crystal; space group; functional; remark; energy of mixing from La2NSeF and Lu2NSeF in the C2/m structure [meV/atom]
LaLu3N2Se2F2; Cm; HSE12; doubtful: it includes the strain energy of another functional's geometry; 45.05
LaLuNSeF; C2/m, #12; PET-MAD-S 1.6 (machine-learned potential); doubtful: the cell and its end members may not have kept one structure; 72.42